Crystal & Space group & Functional & Result \\
\hline
Ba₂PtSn₆ & P3̄m1, trigonal & DFT (r2SCAN) & Sn 5p PDOS per atom integrated over occupied states 2.8; normalized first moment of the occupied Sn 5p projected density of states about EF -2.76 eV \\
Ca₂Ni₂GeSi & P4mm, tetragonal & DFT (r2SCAN) & Si 3p PDOS per atom integrated over occupied states 3.6; normalized first moment of the occupied Si 3p projected density of states about EF -2.95 eV \\
Na₄WO₅ & P1̄, triclinic & DFT (r2SCAN) & W 5d PDOS per atom integrated over occupied states 3.1; band center ε_5d − E_VBM of occupied W states -3.81 eV; O 2p PDOS per atom integrated over occupied states 5.1; band center ε_2p − E_VBM of occupied O states -1.77 eV \\
CaMo₂O₅(SeO₃)₂ & P1̄, triclinic & r²SCAN+rVV10 & Mo 4d PDOS per atom integrated over occupied states 3.4; band center ε_4d − E_VBM of occupied Mo states -4.09 eV; Se 4p PDOS per atom integrated over occupied states 2.1; band center ε_4p − E_VBM of occupied Se states -4.70 eV; O 2p PDOS per atom integrated over occupied states 4.8; band center ε_2p − E_VBM of occupied O states -2.56 eV \\
Y₃IrSi₂ & Pnma, orthorhombic & DFT (r2SCAN) & Y 4d PDOS per atom integrated over occupied states 2.0; normalized first moment of the occupied Y 4d projected density of states about EF -2.10 eV; Ir 5d PDOS per atom integrated over occupied states 8.1; normalized first moment of the occupied Ir 5d projected density of states about EF -3.01 eV; Si 3p PDOS per atom integrated over occupied states 3.1; normalized first moment of the occupied Si 3p projected density of states about EF -2.37 eV \\
orthorhombic LuFeO₃ & - & r²SCAN+U & Lu 5d PDOS per atom integrated over occupied states 1.2; band center ε_5d − E_VBM of occupied Lu states -3.19 eV; Lu 4f PDOS per atom integrated over occupied states 14; band center ε_4f − E_VBM of occupied Lu states -2.21 eV; Fe 3d PDOS per atom integrated over occupied states 5.7; band center ε_3d − E_VBM of occupied Fe states -5.42 eV \\
CaScInGa & P4mm, tetragonal & DFT (r2SCAN) & Sc 3d PDOS per atom integrated over occupied states 1.9; normalized first moment of the occupied Sc 3d projected density of states about EF -1.78 eV; In 5s PDOS per atom integrated over occupied states 1.3; normalized first moment of the occupied In 5s projected density of states about EF -5.65 eV; In 5p PDOS per atom integrated over occupied states 2.6; normalized first moment of the occupied In 5p projected density of states about EF -2.22 eV \\
Li₃Sc₂USe₆ & C2/m, monoclinic & DFT (r2SCAN) & Sc 3d PDOS per atom integrated over occupied states 1.6; U 6d PDOS per atom integrated over occupied states 2.1; U 5f PDOS per atom integrated over occupied states 3.2; band center ε_5f − E_VBM of occupied U states -0.31 eV; Se 4p PDOS per atom integrated over occupied states 4.8; band center ε_4p − E_VBM of occupied Se states -3.49 eV \\
wurtz-stannite Li₂CdSiS₄ & - & DFT (r2SCAN) & Cd 4d PDOS per atom integrated over occupied states 10; band center ε_4d − E_VBM of occupied Cd states -7.38 eV; Si 3p PDOS per atom integrated over occupied states 2.2; S 3p PDOS per atom integrated over occupied states 5.0; band center ε_3p − E_VBM of occupied S states -1.79 eV \\
Rb₂BaZn₃F₁₂ & R3̄m, rhombohedral & DFT (r2SCAN) & Rb 4p PDOS per atom integrated over occupied states 6.0; normalized first moment of the occupied Rb 4p projected density of states about EF -7.58 eV; Ba 5p PDOS per atom integrated over occupied states 5.9; normalized first moment of the occupied Ba 5p projected density of states about EF -9.11 eV; Zn 3d PDOS per atom integrated over occupied states 9.7; normalized first moment of the occupied Zn 3d projected density of states about EF -4.38 eV \\
C12H20 & P-1 & r²SCAN+rVV10 & C 2p PDOS per atom integrated over occupied states 3.2; band center ε_2p − E_VBM of occupied C states -4.90 eV; H 1s PDOS per atom integrated over occupied states 0.7; band center ε_1s − E_VBM of occupied H states -4.96 eV \\
LaScAl₂ & P4/mmm, tetragonal & DFT (r2SCAN) & Al 3p PDOS per atom integrated over occupied states 2.2; normalized first moment of the occupied Al 3p projected density of states about EF -2.14 eV \\
Nb₃W₂Mo₃ & Immm, orthorhombic & DFT (r2SCAN) & Nb 4d PDOS per atom integrated over occupied states 4.2; normalized first moment of the occupied Nb 4d projected density of states about EF -2.21 eV; W 5d PDOS per atom integrated over occupied states 4.9; normalized first moment of the occupied W 5d projected density of states about EF -2.45 eV; Mo 4d PDOS per atom integrated over occupied states 5.2; normalized first moment of the occupied Mo 4d projected density of states about EF -2.38 eV \\
CeYbAl₂O₆ & Imm2, orthorhombic & r²SCAN+U & Ce 5d PDOS per atom integrated over occupied states 1.3; normalized first moment of the occupied Ce 5d projected density of states about EF -4.69 eV; Ce 4f PDOS per atom integrated over occupied states 1.1; normalized first moment of the occupied Ce 4f projected density of states about EF -0.88 eV; Yb 5d PDOS per atom integrated over occupied states 1.0; normalized first moment of the occupied Yb 5d projected density of states about EF -4.54 eV \\
C₁₃H₁₄Cl₂N₂O₂RuS & P1̄, triclinic & r²SCAN+rVV10 & N 2p PDOS per atom integrated over occupied states 3.1; band center ε_2p − E_VBM of occupied N states -6.47 eV; H 1s PDOS per atom integrated over occupied states 0.7; band center ε_1s − E_VBM of occupied H states -5.94 eV; Ru 4d PDOS per atom integrated over occupied states 6.3; band center ε_4d − E_VBM of occupied Ru states -2.56 eV \\
SnGe₂Te₂Se & Cmc2₁, orthorhombic & r²SCAN+rVV10 & Te 5s PDOS per atom integrated over occupied states 1.8; band center ε_5s − E_VBM of occupied Te states -11.11 eV; Te 5p PDOS per atom integrated over occupied states 4.2; band center ε_5p − E_VBM of occupied Te states -2.66 eV; Se 4p PDOS per atom integrated over occupied states 4.4; band center ε_4p − E_VBM of occupied Se states -3.36 eV \\